At the LDA level, the beryllium zinc selenide BeZn3Se4 (P-43m) shows a mean atomic volume of 20.3 Å^3/atom.